{"compound": "TaPd3", "system": "slab cut parallel to the (10-10) plane, about 14 Å thick ({10-10} on the underlying hexagonal axes), with Pt for the outermost Pd", "method": "GGA-PBEsol", "average nearest-neighbour interatomic distance [Å]": 2.680, "thickness excluding van der Waals radii [Å]": 12.53, "first-neighbor distance from a substitutional site to the film's host atoms [Å]": 2.591}
{"compound": "BaFe2B2O7", "space_group": "#155", "system": "N(O) center (2-fold site), 1 in 28", "method": "r²SCAN+rVV10", "remark": "not the ground state", "energy of substitution [eV]": 4.60}
{"compound": "CdI2-type SiS2", "system": "freestanding sheet, 1 layer", "method": "r²SCAN+rVV10", "energy of cleavage [J m⁻²]": 0.28}
{"compound": "YCo2Zn10", "space_group": "#12", "system": "Zn(Co)^× center, 26-atom cell, from the pure elements", "method": "PET-OMat-S (machine-learned potential)", "formation enthalpy [eV]": -0.05}
{"compound": "CeMnSi", "space_group": "#129", "system": "Ga(Si) center, 1 in 8", "method": "r²SCAN", "density of states within about 0.4 eV of the Fermi energy [states/eV per atom]": 1.696}
{"compound": "L12 Pt3Sn", "system": "Zn(Sn) center, 11.1% Zn", "method": "HSE12s", "density of states within about 0.4 eV of the Fermi energy [states/eV per atom]": 0.319}
{"compound": "IrNiGe2Si2", "space_group": "R-3m", "method": "r²SCAN", "a-axis lattice constant [Å]": 4.005, "lattice parameter c [Å]": 19.73}
{"compound": "La4N2O", "system": "slab cut parallel to the (11-20) plane, about 9 Å thick (on the ordered crystal's own axes)", "method": "GGA-PBEsol", "density of states within about 0.2 eV of the Fermi energy [states/eV per atom]": 0.606}
{"compound": "Cs2CuMnI6", "space_group": "#139", "method": "M06-SX", "maximum local spin moment [μ_B]": 4.389}
{"compound": "MoRh4", "space_group": "I4/m", "system": "(110) surface, 4.3 Å film", "method": "GGA-PBEsol", "work function Φ [eV]": 4.66}
{"compound": "Pb4CdS3Se2", "space_group": "#160", "method": "GGA-PBEsol", "mean atomic volume [Å3/atom]": 25.4}
{"compound": "NiIn2Te4", "space_group": "I-4", "system": "Cu substituting for Ni, 1 in 5", "method": "GGA-PBEsol", "density of states within about 0.4 eV of the Fermi energy [states/eV per atom]": 0.626}